First-principles data

β-gallium sesquioxide, vacancy–H complex (V(Ga)–H(i)), 4-fold O-coordinated Ga site, mean distance 1.84 Å, total magnetic moment 2 μB for q = +2 and 1 μB for q = +1 | HSE06 (remark: the same atoms are lower as another defect; the carrier changes its orbital on the way; one vibration describes it poorly; from an extrapolated curve; such barriers missed their lab check, and real ones can be far lower) | height of the crossing point above the initial-state minimum in the configuration coordinate diagram, electron capture at q = +2: 0.05 eV
wurtzite aluminium nitride (P6_3mc), Mn dopant on an Al site (Mn(Al)), spin state with total moment 3 μB for defect charge +1 and 4 μB for defect charge 0 | r2SCAN (remark: from an extrapolated curve; such barriers missed their lab check, and real ones can be far lower) | classical hole-capture energy barrier from the crossing of the configuration-coordinate curves, initial charge 0: 0.11 eV